Computed values

HSE run on indium phosphide, B_i migration, triply positive (remark: The lowest form's or the saddle's largest moves, in the smaller cell and then in HSE06, add up to over 0.8 Å, so HSE06's value is less sure) finished: migration energy for three-dimensional diffusion = 1.35 eV